Simulation summary

1. monoclinic CuSc$_{5}$ (space group C2/m): r2SCAN Cu-site V$_{zz}$ -1.57 ×10²¹ V/m², asymmetry parameter of the electric field gradient at Cu 0.75, modulus of the copper nuclear quadrupole coupling e²Qq/h 8.37 MHz, maximum copper nuclear quadrupole resonance (NQR) frequency 4.56 MHz